| Compound | Theory | Remark | Result |
|---|---|---|---|
| a-ZrO2–MoTl interface | r²SCAN | a learned potential made the glass | vacuum work function of the electrode cleaved from the insulator 3.805 eV; unrelaxed interfacial separation energy per unit area 0.607 J/m2 |
| a-Al2O3–crystalline Ta3HfC4 interface, with 7 O/nm² at the interface | r²SCAN | a learned potential made the glass | vacuum work function of the electrode cleaved from the insulator 4.896 eV |
| crystalline NbRe on amorphous ZrO2 with 2 O/nm² between them | r²SCAN | a learned potential made the glass | vacuum work function of the electrode cleaved from the insulator 4.676 eV; unrelaxed interfacial separation energy per unit area 3.026 J/m2 |
| a-Al2O3–Sr3Ir interface | r²SCAN | a learned potential made the glass | vacuum work function of the electrode cleaved from the insulator 2.527 eV |
| a-Al2O3–crystalline Ti3AlN4 interface, with 2 O/nm² at the interface | r²SCAN | a learned potential made the glass | vacuum work function of the electrode cleaved from the insulator 4.584 eV; unrelaxed interfacial separation energy per unit area 3.143 J/m2 |
| a-ZrO2–crystalline Sc3Zr interface, with 4.5 O/nm² at the interface | r²SCAN | a learned potential made the glass | vacuum work function of the electrode cleaved from the insulator 3.330 eV; unrelaxed interfacial separation energy per unit area 4.370 J/m2 |
| RuSr on amorphous Al2O3 | r²SCAN | a learned potential made the glass | vacuum work function of the electrode cleaved from the insulator 2.557 eV; unrelaxed interfacial separation energy per unit area 1.955 J/m2 |
| a-HfSiO4–crystalline Zr3Ti interface, with 4.5 O/nm² at the interface | r²SCAN | a learned potential made the glass | vacuum work function of the electrode cleaved from the insulator 3.486 eV; unrelaxed interfacial separation energy per unit area 2.637 J/m2 |